Computed values

Compound & Symmetry & System & Method & Substitution energy E$_{sub}$ [eV] \\
\hline
Co & Fm$\bar{3}$m & substitutional Cu atom (CuCo), 1-in-27 replacement & PBE & 0.37 \\
Y3InN4 & I4/mmm & Sn substituting for In, 1 in 4 & r²SCAN & 0.95 \\